alpha-quartz SiO2 (space group P3221), P on Si's site next to Sn on Si's site, charge 0, spin 1/2, about C1 symmetry, nucleus: Si with 4 O at 1.59 to 1.63 Å, 3.34 Å from the atom with the most spin by HSE06 hybrid DFT (remark: the isotropic part lacks core polarization) → smallest-magnitude principal value of the ²⁹Si hyperfine tensor -17.2 MHz, middle principal silicon-29 HFC value by magnitude -17.3 MHz, silicon-29 hyperfine interaction along the principal axis of strongest coupling -20.6 MHz
Si, Te–In complex (Te_{Si}–In_{Si}), charge 0, spin 1/2, about C3v symmetry, nucleus: Si with 4 Si at 2.36 Å, 4.27 Å from the atom with the most spin, mean of 3 alike by HSE06 hybrid DFT (remark: the cell is far too small for this state; rough, as it's sensitive to the k-mesh; the isotropic part lacks core polarization) → smallest-magnitude principal value of the ²⁹Si hyperfine tensor -13.8 MHz, middle principal silicon-29 HFC value by magnitude -14.0 MHz, silicon-29 hyperfine interaction along the principal axis of strongest coupling -14.1 MHz
α-quartz GeO2 (space group P3121), Al on Ge's site next to Si on Ge's site, charge 0, spin 1/2, about C1 symmetry, nucleus: Si with 4 O at 1.60 to 1.63 Å, part of the defect, 3.48 Å from the atom with the most spin by HSE06 hybrid DFT (remark: HSE06, which gave the structure, may spread the hole too far; the isotropic part lacks core polarization) → smallest-magnitude principal value of the ²⁹Si hyperfine tensor 0.93 MHz, middle principal silicon-29 HFC value by magnitude 1.90 MHz, silicon-29 hyperfine interaction along the principal axis of strongest coupling 1.98 MHz
3C-SiC, C–B complex (C_{Si}–B_{Si}), 3C polytype, charge 0, spin 1/2, about Cs symmetry, nucleus: Si with 4 C at 1.87 to 1.91 Å, 1.91 Å from the atom with the most spin, mean of 2 alike by HSE06 hybrid DFT (remark: the isotropic part lacks core polarization) → smallest-magnitude principal value of the ²⁹Si hyperfine tensor 29.5 MHz, middle principal silicon-29 HFC value by magnitude 29.7 MHz, silicon-29 hyperfine interaction along the principal axis of strongest coupling 32.2 MHz
HfSiO4 (space group I41/amd), Ti on Hf's site next to a vacancy of Si, charge -3, spin 1/2, about Cs symmetry, nucleus: Si with 4 O at 1.62 to 1.63 Å, 3.72 Å from the atom with the most spin by HSE06 hybrid DFT (remark: the isotropic part lacks core polarization) → smallest-magnitude principal value of the ²⁹Si hyperfine tensor -23.7 MHz, middle principal silicon-29 HFC value by magnitude -24.0 MHz, silicon-29 hyperfine interaction along the principal axis of strongest coupling -32.6 MHz
Si2N2O (space group Cmc21), F on O's site next to P on Si's site, charge +1, spin 1/2, about C1 symmetry, nucleus: Si with 1 O at 1.61 Å and 3 N at 1.71 to 1.76 Å, 3.07 Å from the atom with the most spin by HSE06 hybrid DFT (remark: the isotropic part lacks core polarization) → smallest-magnitude principal value of the ²⁹Si hyperfine tensor -8.82 MHz, middle principal silicon-29 HFC value by magnitude -9.23 MHz, silicon-29 hyperfine interaction along the principal axis of strongest coupling -12.7 MHz